r²SCAN gives RuMn4Nb [No. 216] a log moment slope with log volume of 1.95 and a hydrostatic bulk modulus of 141 GPa. r²SCAN gives InNaSe2 [No. 166] a quadrupole coupling size (In) of 12.2 MHz, a highest NQR line (In) of 2.04 MHz, a field gradient Vzz (Se) of -4.70 ×10²¹ V/m² and a field gradient's asymmetry (Se) of 0.00.